Formula & Symmetry & System & Method & Remark & Result \\
\hline
InGaZnO$_{4}$ with an amorphous structure & - & O atom (bonded to 1 In, 1 Ga and 2 Zn; 2.37 Å from the defect) at an O vacancy holding one H (charge -1; as H on metal; the missing O was bonded to 2 In and 1 Zn; nearest metals In at 1.8 Å, In at 1.9 Å, Zn at 2.2 Å, Ga at 2.8 Å and Ga at 3.0 Å) & r²SCAN & such values missed their lab check; a learned potential made the glass; the structure isn't a minimum in HSE06; it may ionize in a larger cell; metals trap two of the electrons, and in HSE06 such forms are almost never as stable as charge +1 & C_Q(¹⁷O) 2.95 MHz; EFG asymmetry parameter η 0.41 \\
tetragonal niobium trialuminide & No. 139 & vacancy-assisted scandium migration, on the Al sublattice, in a pair with one Al vacancy & optB86b-vdW on r2SCAN geometries & the same calculation in r2SCAN missed its lab check & activation energy of diffusion at a fixed vacancy concentration 1.15 eV \\
Ga_Si near the SiO$_{2}$/Al$_{0.25}$Ga$_{0.75}$N heterointerface on the polar faces & - & 6.0 Å on the a-SiO$_{2}$ side of interface 1, Al$_{0.25}$Ga$_{0.75}$N(0001) metal face, site bonded to 4 O atoms & HSE06 & one site in one model; includes a wider rearrangement of the stack; this method missed its lab check; includes rebonding & vertical charge transition level above the Al$_{0.25}$Ga$_{0.75}$N VBM (charge 0 → -1) 2.47 eV; Franck-Condon shift in the final state of the 0 → -1 charge transition 1.79 eV; mass-weighted distortion ΔQ (0/-1) 13.8 amu^½ Å \\
C-type yttrium(III) oxide & - & copper incorporated on the yttrium sublattice (CuY), charge +1, spin 1/2, on the Y site with 6 O at a mean 2.28 Å, about C1 symmetry, nucleus: O with 1 Cu at 1.90 Å and 3 Y at 2.29 to 2.41 Å, 3.09 Å from the atom with the most spin & HSE06 & - & ¹⁷O Fermi contact term -2.31 MHz; anisotropic ¹⁷O hyperfine coupling constant b (A∥ = a + 2b) -3.34 MHz; eQV_zz/h at the ¹⁷O nucleus -7.02 MHz; EFG asymmetry parameter η 0.22; Voronoi atomic spin population ρ 0.018 electrons; spin-up minus spin-down p occupation in the atom's PAW sphere 0.017 electrons \\
reactant complex of the gas-phase oxidative addition Mo(EtCp)2 + CH3CH2I → Mo(C2H5)(EtCp)2I & - & triplet multiplicity & ωB97X-D3(BJ) & - & r_C–I (bond cleaved in the reaction) 2.13 angstrom; MBO of the C–I bond that breaks in the reaction 1.03; r(Mo–C) for the bond made in the reaction 4.08 angstrom; Mayer bond order of the new Mo–C bond made by the reaction 0.00; r(Mo–I) for the bond made in the reaction 4.50 angstrom; Mayer bond order of the new Mo–I bond made by the reaction 0.02 \\
amorphous In-Ga-Zn-O (In:Ga:Zn = 4:1:1) & - & In atom (with a share of the trapped electrons; neighbours O at 2.10, 2.13, 2.18 and 2.47 Å; H at 2.29 Å; nearest metal In at 3.18 Å; 1.85 Å from the defect) at an O vacancy holding one H (charge -1; as H on metal; the missing O was bonded to 4 In; nearest metals In at 1.9 Å, In at 1.9 Å, In at 2.2 Å, In at 2.7 Å and In at 3.9 Å) & LAK on r2SCAN geometries & such values missed their lab check, which had only other elements; a learned potential made the glass; it may ionize in a larger cell; metals trap two of the electrons, and in HSE06 such forms are almost never as stable as charge +1 & C_Q(¹¹⁵In) 258 MHz; EFG asymmetry parameter η 0.06 \\
initially bare (1$\bar{1}$02) surface of α-Al$_{2}$O$_{3}$ after O → 2 Cl exchange at 0.8 O sites per nm² & - & cell area 1.22 nm² & r2SCAN+rVV10 & from a provisional projection & arithmetic mean of the Cl-Al ICOHP over added Cl atoms bonded to 1 Al -7.05 eV; ICOBI bond index of the Cl–Al bonds, averaged over added Cl with Al coordination number 1 0.79 \\
H-covered 4H-SiC(0001) & - & reaction SiH4(g) + H* → SiH3* + H2(g) (exchange with a surface group; the molecule's Si atom gives one of its own H atoms to the leaving group, and takes the surface's) at a surface Si atom, 0.98 nm² cell & RPBE//r2SCAN+rVV10 & not checked against measurements; the path's product lies well above the lowest & reverse reaction barrier relative to the adsorbed product state 0.12 eV \\
gas-phase reaction Rh(Me-amd)(C2H4)2 → Rh(Me-amd)(C2H4) + C2H4 & - & Me-amd: N,N'-dimethylacetamidinato & a collision-limit estimate on CCSD(T)//PBE0-D3(BJ) & not checked against measurements & log10 of the upper limit to the high-pressure-limit rate constant (s⁻¹) at 200 °C 0.4 \\
amorphous In-Ga-Zn oxide (In:Ga:Zn = 1:2:1) & - & O atom (bonded to 3 In and 1 Ga; 3.98 Å from the defect) at an O vacancy holding one H (charge +1; as H on metal; the missing O was bonded to 1 In and 2 Zn; nearest metals Zn at 1.9 Å, In at 1.9 Å, Zn at 1.9 Å, Ga at 3.5 Å and Ga at 3.7 Å) & HSE06 on r2SCAN geometries & such values missed their lab check; a learned potential made the glass; includes a lasting rearrangement of the glass & C_Q(¹⁷O) 2.59 MHz \\
amorphous indium-gallium oxide (2:1 In:Ga) & - & O atom (bonded to 2 In and 1 Ga at 1.87 to 2.08 Å), quenched structure 4, no defects & r²SCAN & such values missed their lab check; a learned potential made the glass & C_Q(¹⁷O) 5.04 MHz; EFG asymmetry parameter η 0.39 \\
trigonal Pt$_{2}$Al$_{3}$ & No. 164 & free-standing 1.18 nm diameter [2-1-10] nanowire, 29 atoms per unit cell, composition Al$_{17}$Pt$_{12}$ & PBEsol on rescaled r2SCAN geometries & this method missed its lab check on elements' work functions; partly reconstructed from the ideal cut & Φ 4.27 eV \\